Calculated properties

| compound | symmetry | system | theory | remark | ΔE_f [eV per atom] |
|---|---|---|---|---|---|
| Li2AlInI6 | Fm-3m | - | GGA-PBE | - | -0.64 |
| TiS2 (titanium disulfide) | - | ultrathin sheet | PET-OMat-S (machine-learned potential) | - | -1.30 |
| V8Al2C3N3 | No. 156 | - | GGA-PBEsol | doubtful: it includes the strain energy of another functional's geometry | -0.92 |
| CdZnO2 (cadmium zinc oxide) | No. 65 | - | GGA-PBEsol | - | -1.22 |
| MgHgCl2Br2 | No. 8 | - | DFT-LDA | doubtful: it includes the strain energy of another functional's geometry | -1.35 |
| YAl3In2N6 (yttrium aluminum indium nitride) | No. 156 | - | PET-MAD-S 1.6 (machine-learned potential) | - | -0.88 |
| Ag2BiAsO6 | R3 | - | MACE-MPA-0 (machine-learned potential) | doubtful: it relaxed to a cell whose proportions differ from the given one's by over 8% | -0.87 |
| W4Cr3 intermetallic | No. 12 | - | GGA-PBEsol | - | 0.12 |